Calculated properties

crystal & space group & system & theory & remark & result \\
\hline
thortveitite-type In$_2$Ge$_2$O$_7$ & C2/m & (001)-plane biaxial strain: +1.5% & DFT-r2SCAN & - & energy relative to the unstrained cell 3.456 meV/atom; mean in-plane stress, positive in tension 2.815 GPa \\
AlFe$_2$Zr$_2$ & Immm & uniaxial strain ε = +3% along [100] & SevenNet-l3i5 (machine-learned potential) & - & energy relative to the unstrained cell 5.151 meV/atom; uniaxial stress, positive in tension 3.554 GPa \\
Y$_2$MgF$_8$ & C2/m & +3% strain along the [010] axis, no transverse cell relaxation & r²SCAN+D3(BJ)-ATM & - & energy relative to the unstrained cell 7.695 meV/atom; uniaxial stress, positive in tension 6.178 GPa \\
ordered In$_{0.5}$Al$_{0.5}$P$_{0.5}$As$_{0.5}$ & R3m & (0001)-plane biaxial strain: +0.5% & PET-MAD-S 1.6 (machine-learned potential) & - & energy relative to the unstrained cell 0.558 meV/atom; mean in-plane stress, positive in tension 0.715 GPa \\
SiO2 & C2 & -2.4% biaxial strain in the (010) plane & DFT-PBEsol & - & energy relative to the unstrained cell 4.307 meV/atom; mean in-plane stress, positive in tension -1.771 GPa \\
Mg3RhGa2 & Immm & +1% uniaxial strain along [100] & MACE-MPA-0 (machine-learned potential) & doubtful: it relaxed to a cell whose proportions differ from the given one's by over 8% & energy relative to the unstrained cell 0.295 meV/atom; uniaxial stress, positive in tension 0.497 GPa \\
ZrMg$_2$N$_2$ & P-3m1 & uniaxial strain ε = -2% along [0001] & PET-OMat-S (machine-learned potential) & - & energy relative to the unstrained cell 2.780 meV/atom; uniaxial stress, positive in tension -3.243 GPa \\
wurtzite BeTe & P6$_3$mc & (11-20)-plane biaxial strain: +1.5% & PET-OMat-S (machine-learned potential) & - & energy relative to the unstrained cell 3.948 meV/atom; mean in-plane stress, positive in tension 1.835 GPa \\
TaP & I4$_1$md & (001)-plane biaxial strain: +1.6% & vdW-DF2 & - & energy relative to the unstrained cell 8.492 meV/atom; mean in-plane stress, positive in tension 4.908 GPa \\
ordered MgSnSe$_{1.5}$Te$_{0.5}$ & Cm & (100)-plane biaxial strain: -1% & PET-OMat-S (machine-learned potential) & - & energy relative to the unstrained cell 0.995 meV/atom; mean in-plane stress, positive in tension -0.604 GPa \\
InGa$_2$AsSb$_2$ & Imm2 & uniaxial strain ε = +4.5% along [001] & N12 & - & energy relative to the unstrained cell 10.14 meV/atom; uniaxial stress, positive in tension 2.696 GPa \\
Li$_4$NCl & R-3m & under biaxial strain of +1% in the (0001) plane, other dimensions fixed & DFT (LDA) & - & energy relative to the unstrained cell 0.844 meV/atom; mean in-plane stress, positive in tension 1.310 GPa \\